With DFT-r2SCAN, we obtain for Ag2AuGe [F-43m] a R(450 nm) of 61 %, a R(550 nm) of 64 %, a R(633 nm) of 65 % and a R(650 nm) of 66 %.